Within PBEsol, sodium iodide [Fm-3m, #225] (-4.5% axial strain along [111] at fixed cross-section) (remark: doubtful) is found to have a lowest optical phonon at the zone centre (negative if imaginary) of 138.1 cm⁻¹.

Pb2SrCaTi4O12 [I4/mmm, #139] was studied in LDA, where its lowest optical phonon at the zone centre (negative if imaginary) equals -130.5 cm⁻¹.

wurtzite InN [P63mc] (+1% biaxial strain in the (10-10) plane) was studied in PBEsol, where its lowest optical phonon at the zone centre (negative if imaginary) equals 82.61 cm⁻¹.

YSc3B4O12 [R32, #155] was studied in MACE-MPA-0+D3(BJ) (machine-learned potential), where its lowest optical phonon at the zone centre (negative if imaginary) equals 42.56 cm⁻¹.

GeSb2O6 [R3, #146] was studied in SevenNet-l3i5 (machine-learned potential), where its lowest optical phonon at the zone centre (negative if imaginary) equals 95.76 cm⁻¹.

Within PBE+D3(BJ), CdSnBr6 [R3] is found to have a lowest optical phonon at the zone centre (negative if imaginary) of 43.36 cm⁻¹, a mean electronic relative permittivity of 4.280 and a long-wavelength refractive index (mean over directions) of 2.069.

Within SevenNet-l3i5 (machine-learned potential), Ca2SrZr3O9 [P4/mmm] is found to have a lowest optical phonon at the zone centre (negative if imaginary) of -163.0 cm⁻¹.

Within MACE-MPA-0 (machine-learned potential), PtNi7Ge2Si6 [Pm, #6] is found to have a lowest optical phonon at the zone centre (negative if imaginary) of 73.12 cm⁻¹.

Mg3Zn3S5Se [P3m1, #156] was studied in PET-OMAD-S (machine-learned potential), where its lowest optical phonon at the zone centre (negative if imaginary) equals 13.27 cm⁻¹.

Ge3Si [P3m1] (-0.75% biaxial strain in the (0001) plane) was studied in LDA, where its lowest optical phonon at the zone centre (negative if imaginary) equals 53.37 cm⁻¹.

Within non-SCC DFTB (tight binding), Si5C3 [P-43m] (+1.5% biaxial strain in the (001) plane) is found to have a lowest optical phonon at the zone centre (negative if imaginary) of 225.4 cm⁻¹.

Within PET-OMat-S (machine-learned potential), α-lithium aluminate [R-3m, #166] (uniaxial strain ε = +0.5% along [0001]) is found to have a lowest optical phonon at the zone centre (negative if imaginary) of 220.4 cm⁻¹.

ordered CoGa0.5Al0.5 [P4/mmm, #123] (+1.6% isotropic strain within the (100) plane) was studied in PBE, where its lowest optical phonon at the zone centre (negative if imaginary) equals 176.2 cm⁻¹.

La2YAl3O9 [P4/mmm, #123] was studied in MACE-MPA-0 (machine-learned potential), where its lowest optical phonon at the zone centre (negative if imaginary) equals -71.09 cm⁻¹.

cubic cesium lead fluoride [Pm-3m, #221] was studied in PBE, where its lowest optical phonon at the zone centre (negative if imaginary) equals -48.89 cm⁻¹.

Within PET-OMAD-S+D3(BJ) (machine-learned potential), ordered InP0.8As0.2 [I-4, #82] is found to have a lowest optical phonon at the zone centre (negative if imaginary) of 67.06 cm⁻¹.

WMo3Ag2Pt2 [Pmm2, #25] was studied in PET-OMat-S (machine-learned potential), where its lowest optical phonon at the zone centre (negative if imaginary) equals 55.96 cm⁻¹.

Within PBEsol, TaMoIr2 [P4/mmm, #123] is found to have a lowest optical phonon at the zone centre (negative if imaginary) of 100.4 cm⁻¹.

Within r2SCAN+rVV10, 1T-HfSe2 [P-3m1] is found to have a lowest optical phonon at the zone centre (negative if imaginary) of 106.0 cm⁻¹.

Within PBE, indium arsenide (+1.5% isotropic strain within the (110) plane) is found to have a lowest optical phonon at the zone centre (negative if imaginary) of 193.8 cm⁻¹.

sodium lanthanum titanate [Fm-3m, #225] was studied in MACE-MPA-0 (machine-learned potential), where its lowest optical phonon at the zone centre (negative if imaginary) equals -178.3 cm⁻¹.

Within vdW-DF-cx, a free-standing 2D crystal of titanium diselenide (isotropic in-plane strain of -3%) is found to have a lowest optical phonon at the zone centre (negative if imaginary) of 131.6 cm⁻¹.

Within MACE-MPA-0 (machine-learned potential), SrPbZr2O6 [I-42m] is found to have a lowest optical phonon at the zone centre (negative if imaginary) of -91.69 cm⁻¹.

Co2RuSi [Fm-3m, #225] (in the Co2MnSi lattice) was studied in PET-OMat-S (machine-learned potential), where its lowest optical phonon at the zone centre (negative if imaginary) equals 176.9 cm⁻¹.

Within revPBE, WZ aluminum arsenide is found to have a lowest optical phonon at the zone centre (negative if imaginary) of 74.01 cm⁻¹.

ZrWHf2N4 [P-3m1] was studied in PET-OMat-S (machine-learned potential), where its lowest optical phonon at the zone centre (negative if imaginary) equals 73.97 cm⁻¹.

germanium [P6_3/mmc, #194] was studied in r²SCAN, where its lowest optical phonon at the zone centre (negative if imaginary) equals -57.68 cm⁻¹.

Ca2ZnN2 [I4/mmm, #139] was studied in r²SCAN, where its lowest optical phonon at the zone centre (negative if imaginary) equals 162.7 cm⁻¹, its mean electronic relative permittivity equals 5.732 and its long-wavelength refractive index (mean over directions) equals 2.394.

CdI2-type magnesium iodide (+1.6% isotropic strain within the (0001) plane) was studied in PET-OMAD-S+D3(BJ) (machine-learned potential), where its lowest optical phonon at the zone centre (negative if imaginary) equals 67.29 cm⁻¹.

CaCNSb [R3m, #160] was studied in MACE-MPA-0 (machine-learned potential), where its lowest optical phonon at the zone centre (negative if imaginary) equals 87.84 cm⁻¹.

Within PET-OMAD-S (machine-learned potential), W2VSi3 [Cm, #8] is found to have a lowest optical phonon at the zone centre (negative if imaginary) of 122.7 cm⁻¹.

SiTi [Fm-3m] (-1% biaxial strain in the (001) plane) was studied in PET-MAD-S 1.6 (machine-learned potential), where its lowest optical phonon at the zone centre (negative if imaginary) equals 417.5 cm⁻¹.